First-principles data

r2SCAN run on tetragonal Zr4GaSi (P4/mcc) finished: Zr 4d partial density of states at the Fermi level per eV per Zr atom = 0.88, Ga 4s partial density of states at the Fermi level per eV per Ga atom = 0.016, Ga 4p partial density of states at the Fermi level per eV per Ga atom = 0.36, Si 3p partial density of states at the Fermi level per eV per Si atom = 0.19